SrRu2Ge2B in P4/mmm | DFT (r2SCAN) | formation energy per atom: -0.5 eV/atom
AlCuPt2 in I4/mmm | DFT (r2SCAN) | formation energy per atom: -0.8 eV/atom